Relaxed structures from a DFT study of these cases:
- an O vacancy with added F near the interface of SiO2 on Si(001) (model 3)
- an O vacancy near the interface of SiO2 on Si(001) (model 3)

They can include metastable forms and reference structures, such as a clean host or a free molecule. Learned potentials proposed many of the starting structures, and made any amorphous part.

A periodic cell (FH6O68Si133, charge -1), relaxed in r2SCAN:
208
Lattice="10.8886 0 0 0 10.8886 0 0.5359 0.1607 30.0152" pbc="T T T"
O 2.804 8.198 0.148
O 8.313 2.709 0.238
Si 4.39 4.109 0.631
Si 1.655 7.101 0.609
Si 3.919 9.323 0.629
Si 1.28 1.295 0.715
Si 9.137 9.107 0.731
Si 7.239 1.572 0.777
Si 9.43 3.777 0.828
Si 7.444 7.386 0.76
Si 2.811 5.411 1.85
Si 5.568 8.214 1.94
Si 2.815 0.038 1.975
Si 8.312 5.523 1.96
Si 0.08 8.208 1.965
Si 5.661 2.774 2.058
Si 8.29 10.846 2.091
Si 10.918 2.616 2.178
Si 4.213 1.389 3.335
Si 1.474 4.087 3.323
Si 4.209 6.766 3.264
Si 1.439 9.569 3.35
Si 6.968 4.169 3.399
Si 9.699 6.793 3.375
Si 6.83 9.569 3.409
Si 9.614 1.266 3.522
Si 2.835 8.153 4.639
Si 2.838 2.74 4.699
Si 0.145 5.434 4.738
Si 5.539 5.469 4.728
Si 8.263 8.166 4.695
Si 5.517 0.041 4.769
Si 8.273 2.737 4.761
Si 0.126 10.845 4.822
Si 1.484 1.375 6.098
Si 6.896 1.394 6.119
Si 4.184 4.098 6.088
Si 9.66 4.075 6.101
Si 1.498 6.817 6.071
Si 6.908 6.823 6.087
Si 4.156 9.517 6.068
Si 9.611 9.494 6.12
Si 8.27 5.435 7.431
Si 10.995 8.14 7.449
Si 5.536 8.183 7.445
Si 2.818 10.881 7.448
Si 5.535 2.744 7.464
Si 11.005 2.715 7.47
Si 2.833 5.463 7.462
Si 8.263 10.895 7.463
Si 4.18 1.362 8.799
Si 9.63 1.359 8.837
Si 1.472 4.083 8.818
Si 6.911 4.093 8.821
Si 4.192 6.826 8.839
Si 9.633 6.776 8.798
Si 1.452 9.521 8.811
Si 6.885 9.544 8.821
Si 8.252 8.136 10.13
Si 2.852 2.732 10.169
Si 8.247 2.717 10.196
Si 10.974 5.415 10.17
Si 5.564 5.456 10.188
Si 2.815 8.193 10.201
Si 5.518 10.912 10.179
Si 10.995 10.875 10.186
Si 1.5 1.364 11.516
Si 1.467 6.756 11.51
Si 9.591 9.487 11.487
Si 6.847 1.382 11.569
Si 4.213 4.088 11.551
Si 9.599 4.083 11.559
Si 6.909 6.823 11.562
Si 4.177 9.579 11.578
Si 11.005 2.699 12.837
Si 10.938 8.089 12.813
Si 8.176 10.804 12.827
Si 2.897 5.48 12.892
Si 5.507 8.162 12.902
Si 2.856 0.089 12.974
Si 5.546 2.78 13.004
Si 8.224 5.43 12.955
Si 9.599 1.258 14.055
Si 1.457 9.434 14.079
Si 1.51 4.06 14.164
Si 4.363 6.699 14.317
Si 9.606 6.786 14.283
Si 6.837 9.511 14.305
Si 6.908 4.116 14.44
Si 4.204 1.485 14.459
Si 10.901 10.694 15.345
Si 2.861 8.151 15.407
Si 8.382 2.605 15.519
Si 11.06 5.414 15.512
Si 8.214 8.112 15.647
Si 2.996 3.122 15.771
Si 5.591 10.945 15.767
O 1.047 0.818 16.116
Si 5.804 5.248 16.287
Si 10.119 3.641 16.706
Si 1.807 6.565 16.738
Si 9.462 9.633 16.848
Si 4.042 9.535 16.869
Si 7.393 1.09 17.034
Si 3.618 5.064 16.965
Si 0.812 1.991 17.202
O 2.327 2.581 17.223
O 6.153 3.96 17.376
Si 7.02 6.996 17.354
O 8.443 10.782 17.434
H 3.129 10.381 17.695
H 9.705 4.031 18.065
O 10.155 8.897 18.144
O 1.246 7.104 18.195
Si 5.465 8.452 18.351
O 11.18 1.246 18.545
O 7.153 1.872 18.465
F 3.569 4.663 18.533
Si 6.702 3.41 18.772
Si 10.811 7.641 18.936
O 9.755 6.417 19.087
O 6.07 9.768 19.171
O 7.877 4.423 19.289
Si 8.179 6.034 19.265
O 4.788 7.502 19.524
O 5.611 3.339 19.96
Si 10.909 1.282 20.127
O 0.377 8.188 20.394
O 4.783 0.874 20.506
O 9.328 1.179 20.507
Si 5.691 10.434 20.601
O 0.607 2.675 20.664
O 7.822 6.519 20.797
O 0.736 10.853 20.77
Si 4.732 2.432 20.956
O 3.205 2.91 20.961
Si 4.575 7.733 21.112
Si 11.009 9.465 21.342
O 7.057 10.852 21.345
O 1.621 5.006 21.362
O 4.871 9.3 21.441
Si 1.768 3.381 21.523
O 3.062 7.315 21.491
O 9.399 9.649 21.503
Si 8.622 0.18 21.576
O 5.553 6.807 22.004
Si 7.05 6.236 22.189
Si 2.354 6.106 22.288
O 5.356 2.596 22.451
O 7.03 4.657 22.585
O 0.784 9.203 22.788
O 1.503 2.889 23.041
O 8.815 0.793 23.057
O 3.495 5.267 23.079
Si 6.252 3.51 23.433
O 1.362 6.716 23.407
O 7.706 7.042 23.434
H 1.976 3.293 23.774
Si 0.69 8.083 23.94
O 7.25 2.537 24.254
O 10.057 7.75 24.294
Si 8.109 1.18 24.443
O 5.332 4.244 24.556
Si 3.96 5.085 24.602
Si 8.612 7.255 24.748
O 7.171 10.824 24.939
O 2.763 4.218 25.288
O 4.146 6.521 25.312
O 1.407 8.633 25.264
O 9.306 1.465 25.495
O 8.726 5.837 25.544
O 8.013 8.409 25.727
O 5.474 8.81 25.715
Si 6.9 9.569 25.937
H 2.885 10.59 25.901
O 0.766 2.694 26.122
Si 4.586 7.632 26.406
Si 2.183 9.42 26.438
Si 10.167 2.235 26.613
Si 2.041 3.575 26.582
O 9.381 3.612 26.983
Si 8.982 5.188 27.005
O 3.275 8.353 27.033
O 3.12 2.623 27.313
O 5.297 4.156 27.401
O 6.919 10.185 27.441
O 5.438 6.832 27.539
O 1.626 4.78 27.567
O 1.125 9.931 27.559
O 5.37 1.449 27.727
O 10.188 6.034 27.709
O 10.374 1.17 27.827
O 7.618 5.332 27.853
Si 4.568 2.824 27.997
Si 6.034 5.434 28.106
Si 6.136 0.237 28.498
Si 0.586 5.518 28.558
Si 11.04 10.76 28.554
O 9.924 9.748 29.168
O 1.388 6.715 29.287
H 7.688 7.312 29.342
O 5.072 10.204 29.301
O 7.194 0.935 29.49
O 4.41 3.116 29.582
O 10.918 4.434 29.611
O 5.76 5.348 29.707
H 2.347 2.409 29.753
O 0.965 0.354 29.86

A periodic cell (FH6O68Si133, charge -1), relaxed in r2SCAN:
208
Lattice="10.8886 0 0 0 10.8886 0 0.5359 0.1607 30.0152" pbc="T T T"
O 2.811 8.197 0.14
O 8.319 2.71 0.236
Si 4.4 4.116 0.636
Si 1.657 7.108 0.603
Si 3.93 9.32 0.618
Si 1.285 1.293 0.711
Si 9.139 9.106 0.739
Si 7.247 1.571 0.772
Si 9.432 3.779 0.827
Si 7.451 7.385 0.758
Si 2.817 5.417 1.845
Si 5.576 8.215 1.934
Si 2.831 0.04 1.96
Si 8.324 5.526 1.956
Si 0.09 8.214 1.963
Si 5.676 2.778 2.054
Si 8.299 10.851 2.092
Si 0.044 2.624 2.17
Si 4.227 1.388 3.322
Si 1.488 4.091 3.318
Si 4.222 6.769 3.257
Si 1.457 9.574 3.34
Si 6.988 4.171 3.392
Si 9.714 6.794 3.369
Si 6.839 9.569 3.403
Si 9.632 1.271 3.514
Si 2.852 8.159 4.63
Si 2.856 2.739 4.686
Si 0.161 5.438 4.73
Si 5.562 5.473 4.715
Si 8.278 8.169 4.684
Si 5.53 0.044 4.76
Si 8.294 2.744 4.754
Si 0.147 10.851 4.811
Si 1.504 1.379 6.089
Si 6.915 1.398 6.1
Si 4.216 4.093 6.062
Si 9.681 4.081 6.096
Si 1.519 6.819 6.058
Si 6.93 6.826 6.08
Si 4.173 9.521 6.06
Si 9.631 9.497 6.101
Si 5.563 2.748 7.448
Si 8.296 5.444 7.428
Si 2.868 5.455 7.424
Si 11.017 8.147 7.431
Si 5.558 8.189 7.432
Si 2.839 10.888 7.442
Si 8.284 10.902 7.436
Si 0.139 2.719 7.461
Si 4.206 1.371 8.787
Si 9.643 1.361 8.818
Si 1.521 4.083 8.788
Si 6.942 4.092 8.81
Si 4.215 6.811 8.806
Si 9.666 6.788 8.792
Si 1.466 9.528 8.797
Si 6.91 9.559 8.797
Si 11.042 5.422 10.132
Si 8.28 8.165 10.109
Si 2.875 2.728 10.164
Si 8.284 2.724 10.191
Si 5.587 5.453 10.166
Si 2.836 8.174 10.155
Si 5.551 10.927 10.163
Si 11.002 10.881 10.171
Si 1.511 1.353 11.501
Si 4.249 4.082 11.54
Si 9.708 4.077 11.507
Si 1.493 6.775 11.507
Si 6.954 6.823 11.509
Si 9.609 9.504 11.495
Si 4.194 9.552 11.505
Si 6.875 1.396 11.568
Si 8.333 5.441 12.83
Si 10.944 8.088 12.823
Si 5.571 8.199 12.834
Si 8.213 10.839 12.842
Si 11.069 2.709 12.861
Si 2.901 5.457 12.875
Si 2.848 10.897 12.896
Si 5.553 2.769 13.006
Si 9.611 1.32 14.091
Si 1.421 9.441 14.111
Si 1.566 4.083 14.229
Si 4.264 6.86 14.23
Si 7.005 4.189 14.293
Si 9.614 6.787 14.287
Si 6.856 9.521 14.289
Si 4.135 1.387 14.35
Si 10.883 10.742 15.399
Si 8.339 2.692 15.514
Si 11.046 5.398 15.541
Si 2.813 8.187 15.501
Si 5.736 5.679 15.631
Si 3.07 3.008 15.737
Si 8.218 8.149 15.652
Si 5.552 10.953 15.68
O 1.066 0.857 16.135
Si 5.131 3.67 16.514
Si 10.091 3.644 16.748
Si 1.656 6.649 16.835
Si 7.222 1.214 16.931
Si 4.005 9.631 16.885
Si 9.349 9.752 16.893
Si 0.831 2.039 17.218
O 2.327 2.682 17.209
Si 6.87 7.045 17.26
O 8.303 10.915 17.357
F 2.756 5.675 17.473
H 3.088 10.527 17.648
H 9.711 4.058 18.112
O 0.967 7.362 18.122
O 5.168 3.888 18.176
O 9.859 9.06 18.303
O 6.936 1.907 18.402
Si 5.364 8.503 18.376
O 0.338 1.268 18.562
Si 6.434 3.327 18.999
O 9.54 6.467 18.987
Si 10.543 7.745 18.961
O 7.658 4.404 19.056
Si 7.978 6.001 19.164
O 5.975 9.789 19.24
O 4.731 7.511 19.541
Si 10.93 1.249 20.138
O 9.34 1.178 20.503
O 5.906 3.092 20.497
O 11.03 8.146 20.455
O 0.671 2.603 20.725
O 7.695 6.358 20.748
Si 5.658 10.384 20.716
O 4.673 0.775 20.793
O 0.712 10.784 20.753
O 3.277 2.953 21.046
Si 4.548 7.666 21.143
Si 4.734 2.321 21.28
O 1.601 4.96 21.414
Si 10.946 9.452 21.404
O 7.049 10.869 21.359
O 3.02 7.28 21.512
Si 8.598 0.262 21.622
Si 1.801 3.342 21.59
O 4.93 9.192 21.554
O 9.374 9.732 21.694
O 5.486 6.67 21.999
Si 6.988 6.117 22.186
Si 2.325 6.075 22.331
O 6.975 4.559 22.665
O 5.192 2.505 22.834
O 0.811 9.166 22.8
O 8.72 1.003 23.05
O 1.548 2.836 23.104
O 3.47 5.253 23.131
O 1.327 6.68 23.445
O 7.685 6.974 23.378
Si 6.197 3.504 23.628
H 2.018 3.25 23.835
Si 0.662 8.057 23.96
O 10.009 7.754 24.25
Si 8.085 1.22 24.507
O 7.207 2.58 24.491
O 5.34 4.38 24.691
Si 3.918 5.131 24.664
Si 8.574 7.224 24.702
O 7.185 10.807 24.919
O 2.749 4.214 25.327
O 4.031 6.587 25.343
O 1.347 8.592 25.307
O 9.321 1.428 25.532
O 8.724 5.819 25.515
O 7.956 8.369 25.68
O 5.437 8.836 25.73
H 2.811 10.591 25.831
Si 6.885 9.562 25.922
O 0.755 2.693 26.166
Si 4.539 7.672 26.433
Si 2.136 9.437 26.434
Si 10.153 2.237 26.648
Si 2.034 3.569 26.621
O 9.351 3.613 26.984
Si 8.966 5.193 26.988
O 3.249 8.418 27.07
O 3.116 2.614 27.342
O 5.284 4.157 27.424
O 6.934 10.188 27.423
O 5.396 6.84 27.541
O 1.632 4.787 27.593
O 1.092 9.976 27.551
O 5.376 1.448 27.734
O 10.181 6.032 27.69
O 7.598 5.365 27.825
O 10.348 1.201 27.886
Si 4.568 2.819 28.017
Si 6.017 5.448 28.103
Si 6.151 0.232 28.49
Si 0.574 5.532 28.558
Si 11.018 10.775 28.577
O 9.911 9.746 29.174
O 1.369 6.733 29.287
H 7.702 7.314 29.338
O 5.092 10.189 29.288
O 7.208 0.927 29.484
O 4.417 3.109 29.604
O 10.906 4.445 29.605
H 2.339 2.389 29.724
O 5.763 5.358 29.708
O 0.952 0.339 29.887

A periodic cell (FH6O68Si133, net moment 1 μB), relaxed in r2SCAN:
208
Lattice="10.8886 0 0 0 10.8886 0 0.5359 0.1607 30.0152" pbc="T T T"
O 2.82 8.181 0.149
O 8.327 2.695 0.244
Si 4.405 4.1 0.632
Si 1.664 7.092 0.605
Si 3.939 9.304 0.624
Si 1.292 1.277 0.716
Si 9.147 9.09 0.744
Si 7.255 1.554 0.771
Si 9.441 3.765 0.831
Si 7.459 7.369 0.766
Si 2.825 5.402 1.849
Si 5.584 8.2 1.941
Si 2.838 0.024 1.967
Si 8.331 5.51 1.965
Si 0.098 8.198 1.968
Si 5.682 2.763 2.054
Si 8.306 10.835 2.095
Si 0.052 2.61 2.176
Si 4.235 1.375 3.326
Si 1.497 4.077 3.323
Si 4.23 6.752 3.262
Si 1.464 9.557 3.346
Si 6.993 4.154 3.396
Si 9.722 6.78 3.376
Si 6.848 9.555 3.409
Si 9.638 1.256 3.518
Si 2.861 8.142 4.636
Si 2.865 2.727 4.692
Si 0.17 5.423 4.737
Si 5.569 5.458 4.721
Si 8.287 8.156 4.69
Si 5.538 0.031 4.764
Si 8.3 2.728 4.758
Si 0.153 10.836 4.817
Si 1.511 1.365 6.093
Si 6.922 1.383 6.109
Si 4.222 4.081 6.073
Si 9.689 4.065 6.1
Si 1.528 6.804 6.066
Si 6.939 6.813 6.083
Si 4.182 9.507 6.064
Si 9.638 9.483 6.111
Si 2.874 5.442 7.439
Si 8.306 5.431 7.431
Si 0.138 8.133 7.438
Si 5.567 8.175 7.437
Si 2.845 10.872 7.443
Si 8.291 10.889 7.449
Si 0.146 2.705 7.467
Si 5.57 2.735 7.459
Si 9.655 1.349 8.829
Si 4.207 1.357 8.789
Si 1.525 4.065 8.802
Si 6.951 4.083 8.814
Si 4.224 6.806 8.816
Si 9.679 6.769 8.797
Si 1.476 9.514 8.805
Si 6.918 9.541 8.809
Si 8.299 8.146 10.115
Si 2.874 2.704 10.176
Si 8.295 2.72 10.195
Si 5.595 5.443 10.17
Si 11.05 5.408 10.151
Si 2.845 8.168 10.171
Si 5.55 10.916 10.163
Si 11.014 10.865 10.181
Si 1.512 1.331 11.53
Si 4.247 4.071 11.534
Si 9.708 4.067 11.533
Si 1.506 6.765 11.524
Si 6.965 6.811 11.514
Si 9.627 9.484 11.503
Si 4.187 9.566 11.525
Si 6.878 1.389 11.552
Si 10.967 8.081 12.847
Si 5.583 8.205 12.815
Si 8.212 10.831 12.817
Si 11.062 2.685 12.888
Si 2.912 5.433 12.889
Si 8.353 5.455 12.864
Si 5.559 2.763 12.992
Si 2.833 10.883 12.956
Si 9.604 1.27 14.099
Si 1.561 4.065 14.244
Si 4.305 6.845 14.203
Si 1.439 9.388 14.19
Si 7.027 4.16 14.279
Si 9.642 6.792 14.326
Si 6.874 9.521 14.263
Si 4.164 1.394 14.368
Si 8.375 2.682 15.511
Si 10.882 10.711 15.458
Si 11.062 5.381 15.591
Si 5.871 5.758 15.592
Si 2.859 8.092 15.553
Si 8.261 8.207 15.66
Si 5.541 10.902 15.661
Si 3.029 2.959 15.763
O 1.057 0.889 16.112
Si 4.417 4.495 16.704
Si 10.091 3.636 16.798
Si 7.185 1.213 16.887
Si 1.597 6.666 16.93
Si 3.993 9.614 16.898
Si 9.318 9.807 16.978
Si 0.819 2.011 17.257
O 2.335 2.613 17.259
Si 6.908 7.128 17.261
O 8.269 0.101 17.397
H 3.049 10.523 17.606
O 0.777 7.634 17.941
F 2.424 5.745 17.968
O 6.681 2.033 18.206
H 9.678 4.029 18.158
O 4.993 4.069 18.172
Si 5.367 8.53 18.394
O 9.645 9.121 18.44
O 11.198 1.204 18.566
Si 6.281 3.43 18.908
O 7.544 4.457 18.939
O 9.533 6.465 18.977
Si 10.448 7.813 18.973
Si 7.959 6.027 19.149
O 5.989 9.803 19.251
O 4.754 7.505 19.535
Si 10.904 1.228 20.152
O 5.811 3.136 20.407
O 11.028 8.149 20.444
O 9.313 1.149 20.501
O 0.635 2.603 20.694
O 7.69 6.33 20.737
Si 5.65 10.385 20.732
O 4.673 0.78 20.765
O 0.701 10.781 20.781
O 3.23 2.923 21.047
Si 4.544 7.656 21.142
Si 4.703 2.325 21.254
O 1.581 4.951 21.408
Si 10.943 9.439 21.424
O 7.037 10.855 21.39
O 3.018 7.252 21.488
O 4.903 9.19 21.544
Si 8.591 0.238 21.644
Si 1.758 3.333 21.587
O 9.367 9.708 21.707
O 5.492 6.669 21.993
Si 6.989 6.101 22.187
Si 2.323 6.056 22.326
O 6.972 4.54 22.642
O 5.21 2.498 22.786
O 0.819 9.143 22.806
O 8.734 0.986 23.061
O 1.483 2.826 23.094
O 3.471 5.229 23.113
O 1.343 6.667 23.45
O 7.691 6.95 23.375
Si 6.198 3.486 23.613
H 1.946 3.232 23.835
Si 0.665 8.035 23.971
O 10.011 7.726 24.237
Si 8.087 1.204 24.516
O 7.202 2.56 24.476
O 5.332 4.352 24.673
Si 3.913 5.11 24.654
Si 8.578 7.202 24.704
O 7.187 10.79 24.92
O 2.74 4.198 25.314
O 4.037 6.566 25.328
O 1.335 8.573 25.321
O 9.317 1.419 25.543
O 8.727 5.799 25.518
O 7.961 8.352 25.674
O 5.442 8.814 25.723
H 2.813 10.567 25.828
Si 6.887 9.542 25.922
O 0.758 2.676 26.169
Si 4.543 7.649 26.425
Si 2.14 9.418 26.441
Si 2.037 3.553 26.619
Si 10.157 2.223 26.657
O 9.357 3.599 26.995
Si 8.973 5.178 26.995
O 3.253 8.393 27.066
O 3.126 2.601 27.334
O 5.3 4.135 27.421
O 6.936 10.166 27.424
O 5.4 6.817 27.531
O 1.641 4.77 27.596
O 1.107 9.961 27.565
O 5.381 1.429 27.737
O 10.19 6.018 27.692
O 7.607 5.356 27.833
O 10.355 1.183 27.892
Si 4.577 2.802 28.014
Si 6.024 5.431 28.101
Si 6.158 0.213 28.491
Si 0.583 5.517 28.559
Si 11.026 10.759 28.584
O 9.919 9.728 29.181
O 1.379 6.718 29.291
H 7.707 7.294 29.347
O 5.102 10.173 29.298
O 7.218 0.91 29.485
O 4.421 3.095 29.601
O 10.914 4.435 29.612
H 2.348 2.372 29.729
O 5.765 5.345 29.706
O 0.952 0.325 29.901

A periodic cell (FH6O68Si133, net moment 1 μB), relaxed in r2SCAN:
208
Lattice="10.8886 0 0 0 10.8886 0 0.5359 0.1607 30.0152" pbc="T T T"
O 2.824 8.188 0.137
O 8.332 2.702 0.232
Si 4.41 4.107 0.625
Si 1.669 7.099 0.594
Si 3.943 9.311 0.612
Si 1.296 1.284 0.704
Si 9.15 9.096 0.732
Si 7.26 1.562 0.761
Si 9.446 3.771 0.82
Si 7.463 7.375 0.753
Si 2.829 5.409 1.837
Si 5.589 8.206 1.928
Si 2.843 0.032 1.953
Si 5.688 2.77 2.044
Si 8.336 5.517 1.951
Si 0.102 8.205 1.956
Si 8.311 10.842 2.084
Si 0.057 2.617 2.164
Si 4.234 6.759 3.249
Si 4.24 1.381 3.313
Si 1.502 4.084 3.311
Si 1.469 9.565 3.331
Si 6.999 4.162 3.384
Si 9.727 6.786 3.362
Si 6.853 9.561 3.396
Si 9.644 1.263 3.505
Si 2.865 8.15 4.621
Si 2.869 2.732 4.678
Si 8.306 2.735 4.745
Si 0.174 5.43 4.723
Si 5.574 5.465 4.707
Si 8.292 8.162 4.676
Si 5.543 0.037 4.751
Si 0.159 10.843 4.802
Si 4.186 9.514 6.05
Si 1.517 1.371 6.079
Si 6.927 1.389 6.094
Si 4.228 4.086 6.057
Si 9.694 4.072 6.086
Si 1.532 6.811 6.05
Si 6.943 6.819 6.069
Si 9.644 9.489 6.094
Si 5.576 2.741 7.443
Si 2.88 5.449 7.42
Si 8.31 5.437 7.417
Si 0.142 8.14 7.423
Si 5.571 8.181 7.422
Si 2.851 10.88 7.43
Si 8.298 10.894 7.43
Si 0.151 2.711 7.451
Si 4.214 1.364 8.775
Si 9.659 1.353 8.811
Si 1.529 4.075 8.782
Si 6.957 4.087 8.801
Si 4.23 6.807 8.798
Si 9.68 6.78 8.782
Si 1.481 9.521 8.788
Si 6.924 9.549 8.79
Si 11.052 5.416 10.128
Si 2.851 8.17 10.148
Si 8.296 8.154 10.102
Si 5.562 10.922 10.147
Si 2.882 2.719 10.155
Si 8.3 2.72 10.18
Si 5.603 5.449 10.157
Si 11.019 10.872 10.164
Si 1.523 1.345 11.501
Si 6.886 1.391 11.547
Si 4.258 4.077 11.521
Si 9.715 4.071 11.509
Si 1.507 6.77 11.499
Si 6.969 6.814 11.507
Si 9.626 9.494 11.485
Si 4.206 9.556 11.495
Si 8.353 5.442 12.844
Si 10.962 8.082 12.818
Si 5.59 8.207 12.818
Si 8.222 10.835 12.818
Si 11.074 2.698 12.861
Si 2.916 5.446 12.865
Si 2.857 10.888 12.899
Si 5.564 2.766 12.985
Si 9.607 1.308 14.081
Si 1.436 9.43 14.114
Si 1.572 4.078 14.218
Si 4.273 6.871 14.201
Si 4.173 1.368 14.339
Si 7.014 4.176 14.288
Si 9.643 6.784 14.293
Si 6.884 9.521 14.27
Si 10.898 10.742 15.394
Si 8.366 2.687 15.523
Si 2.828 8.174 15.507
Si 11.067 5.389 15.559
Si 5.823 5.777 15.597
Si 8.257 8.169 15.646
Si 3.031 2.931 15.717
Si 5.57 10.92 15.677
O 1.074 0.885 16.106
Si 4.893 3.971 16.53
Si 10.106 3.644 16.774
Si 1.678 6.639 16.85
Si 7.257 1.172 16.93
Si 4.011 9.623 16.889
Si 9.392 9.75 16.905
Si 0.832 2.022 17.237
O 2.339 2.649 17.22
Si 6.916 7.095 17.276
O 8.339 10.91 17.385
F 2.788 5.66 17.481
H 3.09 10.535 17.625
O 5.13 3.932 18.148
H 9.719 4.051 18.136
O 0.997 7.342 18.141
O 6.862 1.938 18.324
O 9.892 9.04 18.301
Si 5.375 8.517 18.387
O 0.338 1.225 18.556
Si 6.403 3.349 18.965
O 7.629 4.418 18.997
O 9.561 6.451 18.983
Si 10.568 7.729 18.978
Si 7.996 6.003 19.168
O 5.986 9.802 19.238
O 4.753 7.506 19.533
Si 10.933 1.233 20.142
O 9.342 1.164 20.495
O 5.872 3.106 20.451
O 11.043 8.137 20.468
O 0.673 2.601 20.693
O 7.713 6.335 20.746
Si 5.665 10.385 20.723
O 4.679 0.775 20.777
O 0.719 10.775 20.761
O 3.268 2.942 21.038
Si 4.557 7.657 21.141
Si 4.727 2.319 21.27
O 1.603 4.957 21.399
Si 10.955 9.444 21.421
O 7.056 10.868 21.36
O 3.03 7.266 21.494
O 4.935 9.186 21.545
Si 8.607 0.253 21.629
Si 1.793 3.34 21.581
O 9.379 9.721 21.691
O 5.501 6.66 21.983
Si 6.999 6.101 22.189
Si 2.332 6.066 22.323
O 6.984 4.541 22.65
O 5.211 2.497 22.81
O 0.822 9.161 22.812
O 8.736 0.999 23.049
O 1.524 2.83 23.088
O 3.479 5.241 23.115
O 1.342 6.675 23.438
O 7.69 6.959 23.378
Si 6.207 3.491 23.624
H 1.983 3.239 23.829
Si 0.669 8.043 23.967
O 10.014 7.735 24.231
Si 8.096 1.208 24.509
O 7.213 2.566 24.484
O 5.343 4.366 24.677
Si 3.922 5.12 24.654
Si 8.584 7.209 24.702
O 7.198 10.792 24.909
O 2.75 4.202 25.309
O 4.039 6.576 25.329
O 1.342 8.569 25.321
O 9.33 1.418 25.532
O 8.734 5.803 25.511
O 7.969 8.357 25.676
O 5.45 8.821 25.715
H 2.813 10.572 25.813
Si 6.895 9.548 25.915
O 0.764 2.682 26.16
Si 4.551 7.659 26.422
Si 2.145 9.424 26.434
Si 10.164 2.227 26.648
Si 2.043 3.559 26.612
O 9.362 3.602 26.985
Si 8.978 5.181 26.987
O 3.263 8.406 27.063
O 3.129 2.606 27.329
O 5.299 4.145 27.415
O 6.943 10.177 27.414
O 5.409 6.827 27.527
O 1.645 4.778 27.585
O 1.113 9.969 27.557
O 5.387 1.438 27.728
O 10.193 6.022 27.685
O 7.612 5.357 27.825
O 10.361 1.191 27.885
Si 4.58 2.809 28.007
Si 6.029 5.438 28.095
Si 6.163 0.222 28.482
Si 0.588 5.523 28.549
Si 11.031 10.765 28.576
O 9.922 9.733 29.169
O 1.383 6.725 29.28
H 7.711 7.301 29.334
O 5.106 10.18 29.285
O 7.222 0.918 29.476
O 4.425 3.1 29.595
O 10.922 4.439 29.602
H 2.348 2.375 29.713
O 5.771 5.351 29.7
O 0.954 0.328 29.895
